According to vdW-DF-cx, MnCrGa (space group No. 42) (remark: doubtful: it includes the strain energy of another functional's geometry) has a mixing enthalpy with respect to I4/mmm Mn2Ga and I4/mmm Cr2Ga of -27.33 meV per atom.